KZrS2 (R-3m), (10-17) surface; DFT-PBE; surface energy: 0.34 J/m2
HoIn2Ni (Cmcm); DFT (r2SCAN); density: 9.26 g/cm³; energy above competing phases: -19 meV/atom; states at Fermi level: 0.40 per eV per atom
B2Mg2Ni5 (10-11) surface (R-3m), spin-unpolarized; DFT (r2SCAN); surface energy: 1.92 J/m2
CuFe3Pd2Sb3 (Cmme); DFT (r2SCAN); largest atomic moment: 2.97 μB; magnetisation: 0.65 T; size of the spin polarisation at Fermi level: 37 %; lead of parallel spins over the best other order: 10 meV per magnetic atom